First-principles data

Within PBEsol ΔSCF on r2SCAN+rVV10 geometries, a surface In atom (bonded to 5 O, and to O of the adsorbate; 0.9 Å below the adsorbate-free surface's top heavy atom; one of 2 alike) beside reacted HCOOH (split into CHO2 (on In) and H (on O)) on bare bixbyite In2O3(111) (coverage 0.56 per nm²) (remark: other products may be lower) is found to have an indium 3d5/2 core-electron binding energy shift (ΔCEBE) from the same level in the substrate of 0.21 eV.